Simulation summary

Task: estimate the r2SCAN result for the (110) surface of Rb2InAlF6 (Fm-3m).
Answer: surface energy 0.24 J/m²

Task: estimate the a fit to the RPA's screening (on r2SCAN's bands) result for CaHgO2 (R-3m).
Answer: inverse range of the screening 1.33 Å⁻¹